Simulation summary

With PET-OMat-S+D3(BJ) (machine-learned potential), we obtain for stibnite Sb2S3 (space group Pnma) a lowest q = 0 optical phonon frequency ν_opt (minus sign if imaginary) of 27.51 cm-1.
Calculations on Nb3B4 (space group No. 71) with PBEsol+DMFT yield a maximum dynamically screened moment of a d shell in the paramagnetic state of 0.094 μ_B, a maximum instantaneous local moment of a d shell of 1.683 μ_B and a quasiparticle mass enhancement of 1.063.
With r2SCAN+rVV10, we obtain for Pt2Te2ClF3 (space group No. 1) an E_f of -1.13 eV/atom.
Calculations on Cs2SrMnI5Br (space group I4mm) with HSEsol yield a calculated E_g of 3.88 eV.